crystal; space group; theory; result
FePtCl6; C2/c; r²SCAN+U+rVV10; formation energy per atom -0.9 eV/atom
La6P5S; C2/m; r²SCAN+rVV10; ρλ along the worst axis 40.8 ×10⁻¹⁶ Ω m²
Sc3AgAl3Ge2; P-62m; r²SCAN; "closest Al–Ge contact distance 2.61 Å; closest Ag–Al contact distance 2.63 Å; closest Sc–Ag contact distance 2.82 Å"
Li3Cr2(PO4)2F2; P-1; r²SCAN+U; "phosphorus electric field gradient (V_zz) -0.71 ×10²¹ V/m²; EFG asymmetry parameter η at the P site 0.43; fluorine electric field gradient (V_zz) 7.56 ×10²¹ V/m²; EFG asymmetry parameter η at the F site 0.51"
MgCoF5; C2/c; r²SCAN+U; magnetic moment 0.0 μB/atom
RbLuPo2; R-3m; r²SCAN+rVV10; "occupation n_4p per Rb atom 6.0; normalized first moment of the occupied Rb 4p projected density of states about the VBM -11.65 eV; occupation n_5d per Lu atom 1.8; normalized first moment of the occupied Lu 5d projected density of states about the VBM -2.68 eV; occupation n_4f per Lu atom 14; normalized first moment of the occupied Lu 4f projected density of states about the VBM -5.39 eV"
ZrNi2In5; I4/mmm; r²SCAN; cell volume per atom 19 A^3/atom
MgPd8Te2; C2/m; r²SCAN; ⟨ε_2^inter⟩ (800–2500 nm) 42
Rb2SrUSe4; P2/m; HSE06; theoretical band-gap energy 2.3 eV
Y2ScRh5Si2; P4/mbm; r²SCAN; "plasma energy 3.88 eV; √⟨v_F²⟩ 6.11 ×10⁵ m/s; ρ_0λ product 20.7 ×10⁻¹⁶ Ω m²; ω_p,min 1.52 eV; highest plasma frequency ω_p in any direction 6.36 eV; ρλ along the most favorable axis 8.02 ×10⁻¹⁶ Ω m²"
YInSn; P3m1; r²SCAN; g(E_F) 0.088 per eV per atom
Sr3Al3N5; P-1; r²SCAN; "elastic constant C44 76.7 GPa; elastic constant C55 62.2 GPa; elastic constant C66 56.9 GPa; elastic constant C14 -17.7 GPa; elastic constant C15 1.8 GPa; elastic constant C16 -5.7 GPa"
CsRbAuF6; Cm; r²SCAN shifted to the HSE06 gap; "refractive index (589 nm, 16° from c) 1.66; refractive index along the b axis at 589 nm 1.69; refractive index for 589 nm light polarised at an angle of 16° to the a-axis 1.80"
In3Se4; R-3m; r²SCAN+rVV10; closest In–Se contact distance 2.65 Å
GdPoI; Pmmn; r²SCAN+rVV10; formation energy per atom -1.4 eV/atom
CaScNi2As2; P6_3/mmc; r²SCAN; ρλ along the worst axis 26.8 ×10⁻¹⁶ Ω m²